Simulation summary

Formula, Symmetry, System, Method, Remark, ⁴⁷Ti quadrupolar coupling constant [MHz]
rutile TiO2, P42/mnm, "Mo on Ti's site, charge +1, spin 1/2, about Cs symmetry, nucleus: Ti with 6 O at 1.93 to 2.01 Å, 3.61 Å from the atom with the most spin, mean of 2 alike", PBEsol on HSE06 geometries, not checked against measurements; its structure isn't quite that of the measured centre, -16.0